Calculated properties

| formula | symmetry | functional | remark | mh* (harmonic average over directions) [m₀] |
|---|---|---|---|---|
| AgBiF4 | I41md | r²SCAN | doubtful | 4.026 |
| BaN3Br | P21/m | r²SCAN | doubtful | 1.330 |
| MoOICl3 | P1 | rev-vdW-DF2 | doubtful | 1.972 |
| BeZnTe2 | Cm | SCAN+rVV10 | - | 0.281 |
| In2S3 | Cmc21 | r2SCAN+D3(BJ)-ATM | - | 0.827 |
| Al3B5N5P3 | Cm | r2SCAN+D3(BJ) | - | 0.467 |
| MgPb2Sn2Se5 | Imm2 | r²SCAN | doubtful: the gap is so narrow that the bands may be inverted | 0.207 |
| CaGa2As2O7 | R32 | r²SCAN | doubtful | 3.089 |